Calculated properties

Ga3CuEu in I4mm by r²SCAN -> modulus of rigidity (G) 42.3 GPa, modulus of elasticity in tension 106 GPa, Poisson ratio 0.26, density ρ 7.53 g/cm³, bulk modulus (K) 73.8 GPa, universal anisotropy factor AU 0.49
InAu5Pd2Ca2 in P4/mbm by r²SCAN -> mean Bader charge on calcium atoms 1.45 e, mean Bader charge on palladium atoms -0.34 e, mean Bader charge on gold atoms -0.57 e, mean Bader charge on indium atoms 0.63 e